Calculated properties

r2SCAN run on alpha-ferrous molybdate [#12], Co_Fe (site 1 of 2), 1-in-4 replacement (remark: doubtful: the average over energy may be far from the value at the Fermi level itself, and can even change the other way) finished: electronic DOS in a window of about ±0.4 eV centered on the Fermi energy = 0.287 states/eV per atom, degree of spin polarisation around E_F = -99.89 %
r2SCAN run on Al3 Nb1 Pd2 [#123] finished: E_f = -0.7 eV/atom
HSE06 run on SrUSe2O8 [P-1], neutral O vacancy (site 2 of 8), 24-atom cell finished: calculated widest band gap in the vicinity of the Fermi level = 2.257 eV, calculated gap between the highest occupied and lowest unoccupied levels = 0.728 eV, net spin magnetic moment per cell = 2 Bohr magnetons, highest spin moment of any atom = 1.940 Bohr magnetons
r2SCAN run on Mo1 Nb10 (001) [#12], 6.2-Å-thick slab finished: electronic DOS in a window of about ±0.2 eV centered on the Fermi energy = 1.077 states/eV per atom
r2SCAN+rVV10 run on Ca1 Ge2 Mn1 Pd1 [#119] finished: calculated bandgap = 0.0 eV
PBEsol run on Ni3 Pt2 Y1 [#191], neutral Ni_Pt, cell size N_atoms = 36 (remark: doubtful) finished: net spin magnetic moment per cell = 4.174 Bohr magnetons
LDA (VWN) run on Al1 Au4 Ga3 Sr2 [#115], neutral Ga_i, cell size N_atoms = 30 finished: electronic DOS in a window of about ±0.4 eV centered on the Fermi energy = 0.409 states/eV per atom
r2SCAN run on Co1 Cu3 [#12] finished: net magnetic moment μ = 0.5 μB per atom